Calculated properties

Crystal; Space group; System; Theory; Remark; Result
NbB2; P6/mmm; Zr migration by the vacancy mechanism, on Nb's site, paired with a vacancy of Nb; DFT-r2SCAN; -; "Bader charge on Zr at the saddle point 1.58 e; magnetic moment of Zr at the transition state 0 μB; V_rel (saddle point) 4.3 Å3; closest Zr-B contact in the saddle-point configuration 2.19 Å; closest Zr-Nb contact in the saddle-point configuration 2.79 Å"
monoclinic O2Zr; -; Nb(Zr)–F(i), q = 0; DFT-r2SCAN; -; Zr Bader charge (one atom, 4.6 Å from the defect center) 2.67 e
TiN(111)/o-Hf0.5Zr0.5O2/TiN(111) capacitor; -; "Zr atom (bonded to 6 O at 2.07 to 2.31 Å and 1 F at 2.16 Å; bonded to the added F; 2.8 Å into the orthorhombic Hf0.5Zr0.5O2 from the electrode's outer plane that the polarization points towards) at interstitial F (1.1 Å outside the electrode's outer plane that the polarization points towards) in a stack"; DFT-r2SCAN; "one small model of the interface; the stack's own moments are left out"; "ground-state Bader charge of Zr 2.61 e; occupancy gain of the atom carrying the core hole (states within about ±1 eV of EF) 1.22"
single Zr atom inserted into an amorphous SiCN:H network with 39 at.% H; -; charge state +2, ground-state site in each structural model, averaged over models; DFT-r2SCAN; the glass is a bond-switching model; "Bader charge on the Zr atom 2.28 e; N↑ − N↓ 0.0 μB"